DFT results

Formula & Functional & Remark & Result \\
\hline
Si$_3$Ge(112) [P$\bar{4}$m2] [diamond structure (110)] on a ZnSiAs$_2$(110) [I$\bar{4}$2d] substrate & r²SCAN+rVV10 & - & work of separation (WoS) 2.45 J/m^2; shortest cross-interface distance d$_{min}$ 2.34 Å; potential energy step across the interfacial dipole layer 0.20 eV \\
MoN(10$\bar{1}$1) covered by Sn(100) & r²SCAN+rVV10 & - & work of separation (WoS) 2.10 J/m^2; min(W$_{sep}$, 2γ_metal) 1.19 J/m^2; Young's contact angle 0 °; interfacial distance 2.18 Å \\
InGaP$_2$(100) [P$\bar{4}$m2] [zincblende (110)] on a ZnSnP$_2$(110) [I$\bar{4}$2d] substrate & r²SCAN+rVV10 & - & work of separation (WoS) 1.90 J/m^2; shortest cross-interface distance d$_{min}$ 2.34 Å; potential energy step across the interfacial dipole layer 0.10 eV \\
GeO$_2$(110) [P4$_2$/mnm] on a ScPdSb(110) [F$\bar{4}$3m] substrate & r²SCAN+rVV10 & - & work of interfacial separation 2.03 J/m^2; shortest film–substrate distance 1.97 Å; dipole potential step across the interface 1.67 eV \\
C(0001) [P6$_3$/mmc] on a Cu$_2$GeSe$_3$(010) [Cc] substrate & r²SCAN+rVV10 & this method failed a lab check: work of separation & work of interfacial separation 0.24 J/m^2 \\
Cu$_{15}$Si$_4$(100) [I$\bar{4}$3d] on a CaTi$_2$O$_4$(001) [Cmcm] substrate & r²SCAN+rVV10 & - & work of interfacial separation 1.76 J/m^2; shortest film–substrate distance 2.03 Å; contact potential difference Φ(film) − Φ(substrate) 2.02 eV \\
Rh(111) [Fm$\bar{3}$m] on a TaC(100) [Fm$\bar{3}$m] substrate & r²SCAN+rVV10 & - & work of interfacial separation 3.56 J/m^2; shortest film–substrate distance 2.10 Å; contact potential difference Φ(film) − Φ(substrate) 1.68 eV \\
Mo$_3$Si(100) [Pm$\bar{3}$n] on a Tb(10$\bar{1}$1) [P6$_3$/mmc] substrate & r²SCAN+rVV10 & - & work of interfacial separation 3.40 J/m^2; shortest film–substrate distance 2.83 Å; contact potential difference Φ(film) − Φ(substrate) 0.87 eV \\
LaRh$_2$(111) [Fd$\bar{3}$m] on a HfO$_2$(111) [Fm$\bar{3}$m] substrate & r²SCAN+rVV10 & this method failed a lab check: work of separation & work of interfacial separation 1.51 J/m^2 \\
R3m MoS2(0001) on P21/m PbTi3O7(001) & r²SCAN+rVV10 & - & work of interfacial separation 0.30 J/m^2; shortest film–substrate distance 2.82 Å; dipole potential step across the interface -0.14 eV \\
Nb$_4$AlC$_3$(0001) [P6$_3$/mmc] on an Ag$_2$SiS$_3$(001) [P2$_1$/c] substrate & r²SCAN+rVV10 & this method failed a lab check: work of separation & work of interfacial separation 2.35 J/m^2 \\
Ba$_2$OTe(001) [P4/nmm] on an AlInP$_2$(001) [P$\bar{4}$m2] [zincblende (100)] substrate & r²SCAN+rVV10 & - & work of interfacial separation 0.55 J/m^2; shortest film–substrate distance 2.87 Å; dipole potential step across the interface -1.30 eV \\
Au(111) on IrSi(011) (MnP structure) & r²SCAN+rVV10 & - & work of separation (WoS) 2.43 J/m^2; min(W$_{sep}$, 2γ_metal) 2.43 J/m^2; Young's contact angle 11 °; interfacial distance 1.89 Å \\
As$_2$S$_3$(010) [P2$_1$/c] on a MgTe$_2$(110) [Pa$\bar{3}$] substrate & r²SCAN+rVV10 & - & work of interfacial separation 0.29 J/m^2; shortest film–substrate distance 3.00 Å; dipole potential step across the interface -0.02 eV \\
RuO$_2$(110) [P4$_2$/mnm] on a Ge$_2$Sb$_2$Te$_5$(0001) [P$\bar{3}$m1] substrate & r²SCAN+rVV10 & this method failed a lab check: work of separation & work of interfacial separation 0.49 J/m^2 \\
PtAl(100) [P2$_1$3] on a NbRu(110) [P4/mmm] substrate & r²SCAN+rVV10 & - & work of interfacial separation 3.70 J/m^2; shortest film–substrate distance 2.47 Å; contact potential difference Φ(film) − Φ(substrate) 0.03 eV \\
CdSnP$_2$(100) [I$\bar{4}$2d] on a Ba$_2$ZnO$_3$(001) [C2/c] substrate & r²SCAN+rVV10 & - & work of interfacial separation 0.82 J/m^2; shortest film–substrate distance 1.68 Å; dipole potential step across the interface 2.89 eV \\
Ti$_2$GaC(0001) [P6$_3$/mmc] on a SmSI(0001) [R$\bar{3}$m] substrate & r²SCAN+rVV10 & this method failed a lab check: work of separation & work of interfacial separation 0.90 J/m^2 \\
YSi$_2$(11$\bar{2}$0) [P6/mmm] on an YF$_3$(101) [Pnma] substrate & r²SCAN+rVV10 & this method failed a lab check: work of separation & work of interfacial separation 0.63 J/m^2 \\
BP(110) covered by Be(0001) & r²SCAN+rVV10 & this method failed its lab check & work of separation (WoS) 1.91 J/m^2; min(W$_{sep}$, 2γ_metal) 1.91 J/m^2; Young's contact angle 92 ° \\
Fm-3m HoS(100) on Pnma BaH2(100) & r²SCAN+rVV10 & this method failed a lab check: work of separation & work of interfacial separation 0.90 J/m^2 \\
BaCu$_2$O$_2$(100) [I4$_1$/amd] on a GeSb$_2$Te$_4$(0001) [R$\bar{3}$m] substrate & r²SCAN+rVV10 & - & work of interfacial separation 0.53 J/m^2; shortest film–substrate distance 2.53 Å; dipole potential step across the interface -0.79 eV \\
Ir(001) on HfSi2(111) (C49 structure) & r²SCAN+rVV10 & this method failed its lab check & work of separation (WoS) 5.16 J/m^2; min(W$_{sep}$, 2γ_metal) 5.16 J/m^2; Young's contact angle 63 ° \\
SnSe$_2$(0001) [P$\bar{3}$m1] on a RbNdS$_2$(10$\bar{1}$4) [R$\bar{3}$m] substrate & r²SCAN+rVV10 & - & work of interfacial separation 0.29 J/m^2; shortest film–substrate distance 3.41 Å; dipole potential step across the interface 0.61 eV \\